Computed values

α-cristobalite SiO2(101) surface with 4.9 single silanol groups per nm², band of the C-O stretch of CO bonded to Mo (the higher in wavenumber of 2 such; one mode per cell) at the reacting site after the step Mo(CO)6 → Mo(CO)5* + CO, simulation cell of 1.6 nm² by rev-vdW-DF2 (remark: not checked against measurements; the product may have lower forms) -> infrared intensity (per cell, field normal to the surface) 54 km/mol
CdMe2 adsorbed on bare Cu(111), non-dissociative adsorption, θ = 1.14 nm⁻² by r²SCAN+rVV10 (remark: at best metastable, as a reacted form is lower in r2SCAN+rVV10) -> shortest bond from adsorbate Cd to surface Cu 2.76 Å, largest change in Cd-C bond length on adsorption 0.056 Å
the reaction Al(CH3)2* + TiF4* → Al(CH3)2F* + TiF3* on Al-terminated Al3Ti(110) by harmonic transition-state theory on RPBE//rev-vdW-DF2 (remark: the saddle has no imaginary mode on a rigid slab) -> log10 of the forward rate constant in s⁻¹ (200 °C, per site at unit coverages) 5.9, log10 of the forward rate constant in s⁻¹ (300 °C, per site at unit coverages) 7.1, log10 of the forward rate constant in s⁻¹ (400 °C, per site at unit coverages) 7.9, log10 of the backward rate constant in s⁻¹ (300 °C, per site at unit coverages) 10.6
pristine Mo(110), reaction tBuCOOH → C5H9O2* + H* (by C-H scission; tBuCOOH = pivalic acid), supercell area of 1.12 nm² by r²SCAN+rVV10 (remark: this method missed its lab check on barriers) -> activation barrier (from the adsorbed state) 0.96 eV, transition-state energy (relative to the separated reactants) -1.21 eV